We ran rSCAN on trigonal Al4SeS3Cl4 (P3m1, #156) (remark: doubtful: it includes the strain energy of another functional's geometry) and found that its formation energy referenced to the P3m1 phases of AlSCl and AlSeCl is 1.933 meV/atom.